With DFT-LDA, we obtain for Y4PdAg2Ga (R-3m) a DOS near EF (about ±0.4 eV) of 0.704 states/eV per atom. Calculations on Zr substituting for Hf in HfTiGe (P31m) (1 in 9) with r²SCAN yield a DOS near EF (about ±0.4 eV) of 0.578 states/eV per atom. With MS-PBEl, we obtain for Ga substituting for Hg in HgGeTe (P3m1) (11.1% Ga) a DOS near EF (about ±0.4 eV) of 0.293 states/eV per atom. With HSE, we obtain for N substituting for C (N_{C}) (site 2 of 7) in TaSi₆C₇ (R3m, #160) (4.76% N doping) (remark: doubtful: the average over energy may be far from the value at the Fermi level itself, and can even change the other way) a DOS near EF (about ±0.4 eV) of 0.079 states/eV per atom. With HISS, we obtain for NbV4In (F-43m) a DOS near EF (about ±0.4 eV) of 0.822 states/eV per atom. With r2SCAN+D3(BJ)-ATM, we obtain for C substituting for N (C_{N}) (site 2 of 2) in Sc₄ZnN₃ (P6₃/mmc, #194) (5.56% C doping) a DOS near EF (about ±0.4 eV) of 0.370 states/eV per atom. With SOGGA, we obtain for a neutral Ta-on-Co antisite (Ta_{Co}) in Ti₂Ta₂Co (I4/mmm, #139) (25-atom host supercell) a DOS near EF (about ±0.4 eV) of 1.107 states/eV per atom, a net magnetic moment of the simulation cell (spin only) of 0.001 μB and a max. atomic spin moment ms of 0.000 μB. Calculations on ZrNbV₄ (F4̄3m, #216) with vdW-DF-cx yield a DOS near EF (about ±0.4 eV) of 1.571 states/eV per atom. Calculations on Sb substituting for Co (Sb_{Co}) in CoIrF₆ (R3̄, #148) (substituted fraction x = 1/4) with r²SCAN (remark: doubtful) yield a DOS near EF (about ±0.4 eV) of 0.324 states/eV per atom. With r2SCAN+SOC, we obtain for a neutral missing Sb atom (V_{Sb}) (site 3 of 4) in Zr₃Pd₄Sb₄ (P1, #1) (33-atom host supercell) a DOS near EF (about ±0.4 eV) of 0.383 states/eV per atom. Calculations on P substituting for Te (P_{Te}) (site 1 of 3) in ordered TaMoSe₂.₅Te₁.₅ (P3m1, #156) (substituted fraction x = 1/9) with rVV10 yield a DOS near EF (about ±0.4 eV) of 0.447 states/eV per atom, a net magnetic moment of the simulation cell (spin only) of 0.000 μB and a max. atomic spin moment ms of 0.000 μB. Calculations on Pt substituting for Sn (Pt_{Sn}) in A15 niobium-tin (Pm3̄n, #223) (substituted fraction x = 1/8) with BEEF-vdW yield a DOS near EF (about ±0.4 eV) of 1.109 states/eV per atom. With GGA-PBEsol, we obtain for a neutral Cu-on-Pt antisite (Cu_{Pt}) in Pt₂NiCu₅ (Pbam, #55) (32-atom host supercell) a DOS near EF (about ±0.4 eV) of 0.749 states/eV per atom. With HSE, we obtain for Rb₂TaF₂Br₄ (C2/m, #12) a DOS near EF (about ±0.4 eV) of 0.288 states/eV per atom. With HSE, we obtain for a neutral Mg-on-Sn antisite (Mg_{Sn}) in Mg₃Ir₂RhSn₃ (P6̄2m, #189) (27-atom host supercell) a DOS near EF (about ±0.4 eV) of 0.350 states/eV per atom. Calculations on a neutral missing Pt atom (V_{Pt}) in Sc₂Pt₂In (P4/mbm, #127) (30-atom host supercell) with HSE yield a DOS near EF (about ±0.4 eV) of 0.497 states/eV per atom. With v2-sregTM, we obtain for Au substituting for Pd (6-fold site) in LuPdAl (P31m) (1 in 9) a DOS near EF (about ±0.4 eV) of 0.598 states/eV per atom. With GGA-PBEsol, we obtain for CaAuZn3 (C2/c) a DOS near EF (about ±0.4 eV) of 0.437 states/eV per atom. With BEEF-vdW, we obtain for a neutral Si-on-C antisite (Si_{C}) in Ti₄SiC₂Sb (P6̄m2, #187) (32-atom host supercell) a DOS near EF (about ±0.4 eV) of 0.530 states/eV per atom. With r²SCAN, we obtain for B2 cobalt monosilicide a DOS near EF (about ±0.4 eV) of 0.498 states/eV per atom, a near-EF spin polarization of -65.10 % and a max. atomic spin moment ms of 0.945 μB. Calculations on a neutral Au-on-Zn antisite (Au_{Zn}) in Pd₂AuZn (P4/mmm, #123) (32-atom host supercell) with r2SCAN+SOC yield a DOS near EF (about ±0.4 eV) of 0.270 states/eV per atom. With r2SCAN+rVV10, we obtain for Fe substituting for Al (Fe_{Al}) in γ-titanium aluminide (P4/mmm, #123) (12.5% Fe doping) (remark: doubtful: the cells may be in different spin or electronic states, so their differences needn't come from the stated change) a DOS near EF (about ±0.4 eV) of 0.662 states/eV per atom. With optB86b-vdW, we obtain for TiMoC (I4₁md, #109) a DOS near EF (about ±0.4 eV) of 0.667 states/eV per atom. With DFT-LDA, we obtain for an ultrathin sheet of Hf₂TaS₃Te₃ a DOS near EF (about ±0.4 eV) of 0.430 states/eV per atom. With r2SCAN+rVV10, we obtain for a neutral Ag vacancy (site 5 of 7) in Ag13In3 (Amm2) (32-atom cell) a DOS near EF (about ±0.4 eV) of 0.258 states/eV per atom. Calculations on Au substituting for Ni (next to 9 Ni and 3 Pt) in Pt3Ni5 (C2/m) (1 in 15) with r2SCAN+rVV10 yield a DOS near EF (about ±0.4 eV) of 0.858 states/eV per atom, a near-EF spin polarization of -55.41 %, a net magnetic moment of the simulation cell (spin only) of 14.6 μB and a max. atomic spin moment ms of 1.006 μB. With DFT-LDA, we obtain for MnNi₅AlGa (Fmm2, #42) a DOS near EF (about ±0.4 eV) of 0.771 states/eV per atom, a near-EF spin polarization of 13.04 % and a max. atomic spin moment ms of 3.217 μB. With r²SCAN, we obtain for Sb substituting for Ge (Sb_{Ge}) in Pd₇InGe₂ (Fmmm, #69) (substituted fraction x = 1/6) a DOS near EF (about ±0.4 eV) of 0.321 states/eV per atom. Calculations on neutral interstitial B (Bᵢ) in Y₃Cu₂Ga₇ (R3̄m, #166) (48-atom host supercell) with r²SCAN yield a DOS near EF (about ±0.4 eV) of 0.304 states/eV per atom. Calculations on LiAg3Ru2O6 (C2/m) with GGA-PBEsol yield a DOS near EF (about ±0.4 eV) of 0.442 states/eV per atom, a near-EF spin polarization of -34.85 % and a max. atomic spin moment ms of 1.220 μB. Calculations on S substituting for Te (S_{Te}) in ordered ScTe₀.₅Se₀.₅ (P6₃/mmc, #194) (substituted fraction x = 1/8) with OFR2 yield a DOS near EF (about ±0.4 eV) of 0.504 states/eV per atom. With HSE, we obtain for YMnSi (Pnma, #62) a DOS near EF (about ±0.4 eV) of 0.508 states/eV per atom and a max. atomic spin moment ms of 4.134 μB.